Simulation summary

[r²SCAN+rVV10] ZnCuBa₄ [P4/mmm, #123]: absorption cross section per unit volume of a small sphere in water from 400 to 700 nm = 35 μm²/μm³, absorption cross section per unit volume of a small sphere in water from 700 to 1350 nm = 7.8 μm²/μm³
[DFT-r2SCAN] Au₂Ca [P6/mmm, #191]: absorption cross section per unit volume of a small sphere in water from 400 to 700 nm = 25 μm²/μm³, absorption cross section per unit volume of a small sphere in water from 700 to 1350 nm = 13 μm²/μm³
[DFT-r2SCAN] BiSnRh₂ [Pmc2₁, #26]: absorption cross section per unit volume of a small sphere in water from 400 to 700 nm = 14 μm²/μm³, absorption cross section per unit volume of a small sphere in water from 700 to 1350 nm = 3.6 μm²/μm³
[DFT-r2SCAN] AuMg₄Y [P-62m, #189]: absorption cross section per unit volume of a small sphere in water from 400 to 700 nm = 19 μm²/μm³, absorption cross section per unit volume of a small sphere in water from 700 to 1350 nm = 4.6 μm²/μm³
[DFT-r2SCAN] GaY₄SiN [Cmcm, #63]: absorption cross section per unit volume of a small sphere in water from 400 to 700 nm = 19 μm²/μm³, absorption cross section per unit volume of a small sphere in water from 700 to 1350 nm = 5.3 μm²/μm³
[DFT-r2SCAN] ScMnFeC2 [I-4m2]: absorption cross section per unit volume of a small sphere in water from 400 to 700 nm = 16 μm²/μm³, absorption cross section per unit volume of a small sphere in water from 700 to 1350 nm = 5.3 μm²/μm³
[DFT-r2SCAN] W3Mo [P2/m]: absorption cross section per unit volume of a small sphere in water from 400 to 700 nm = 10 μm²/μm³, absorption cross section per unit volume of a small sphere in water from 700 to 1350 nm = 5.3 μm²/μm³
[DFT-r2SCAN] AlRh₅Sc₆ [Immm, #71]: absorption cross section per unit volume of a small sphere in water from 400 to 700 nm = 21 μm²/μm³, absorption cross section per unit volume of a small sphere in water from 700 to 1350 nm = 5.9 μm²/μm³
[DFT-r2SCAN] MgLaSi [I4/mmm, #139]: absorption cross section per unit volume of a small sphere in water from 400 to 700 nm = 13 μm²/μm³, absorption cross section per unit volume of a small sphere in water from 700 to 1350 nm = 5.9 μm²/μm³
[DFT-r2SCAN] Zn₂Au₅Ag₅ [C2/m, #12]: absorption cross section per unit volume of a small sphere in water from 400 to 700 nm = 33 μm²/μm³, absorption cross section per unit volume of a small sphere in water from 700 to 1350 nm = 1.0 μm²/μm³
[DFT-r2SCAN] Sn₄PtPd₃La₂ [P-4m2, #115]: absorption cross section per unit volume of a small sphere in water from 400 to 700 nm = 24 μm²/μm³, absorption cross section per unit volume of a small sphere in water from 700 to 1350 nm = 7.1 μm²/μm³
[r²SCAN+rVV10] PtY₈Te₄Se₃ [R-3m, #166]: absorption cross section per unit volume of a small sphere in water from 400 to 700 nm = 20 μm²/μm³, absorption cross section per unit volume of a small sphere in water from 700 to 1350 nm = 13 μm²/μm³
[DFT-r2SCAN] Zn₂Cu [C2/m, #12]: absorption cross section per unit volume of a small sphere in water from 400 to 700 nm = 16 μm²/μm³, absorption cross section per unit volume of a small sphere in water from 700 to 1350 nm = 1.5 μm²/μm³
[r²SCAN+rVV10] La2YAs3 [P-3m1]: absorption cross section per unit volume of a small sphere in water from 400 to 700 nm = 11 μm²/μm³, absorption cross section per unit volume of a small sphere in water from 700 to 1350 nm = 4.4 μm²/μm³
[DFT-r2SCAN] SrCoRuSi2 [I-4m2]: absorption cross section per unit volume of a small sphere in water from 400 to 700 nm = 16 μm²/μm³, absorption cross section per unit volume of a small sphere in water from 700 to 1350 nm = 8.4 μm²/μm³
[DFT-r2SCAN] GaIn₄Ag₃Sr₂ [P-4m2, #115]: absorption cross section per unit volume of a small sphere in water from 400 to 700 nm = 23 μm²/μm³, absorption cross section per unit volume of a small sphere in water from 700 to 1350 nm = 5.0 μm²/μm³